Simulation summary

DFT (r2SCAN) predicts that substitutional sodium on the silicon site in α-N₄Si₃ (at the 6c position, 4 × N at ⟨d⟩ = 1.74 Å) (remark: this charge state isn't settled) has a distance from the Na atom to its nearest neighbour, N (charge -2) of 2.24 Å, a displacement of the Na atom from the lattice site (charge -2) of 1.89 Å, a distance from the Na atom to its nearest neighbour, N (charge -3) of 2.05 Å and a displacement of the Na atom from the lattice site (charge -3) of 0.13 Å.